rhombohedral InAl<sub>3</sub>As<sub>2</sub>Sb<sub>2</sub>(11-20) slab [R3m], 8.5 Å thin film by GGA-PBEsol => CBM depth below vacuum 4.17 eV
rhombohedral Rh<sub>3</sub>Al<sub>4</sub>(0001) slab [R-3m], 6.7 Å thin film by WC => average DOS within approximately ±0.2 eV of the Fermi level 0.506 states/eV per atom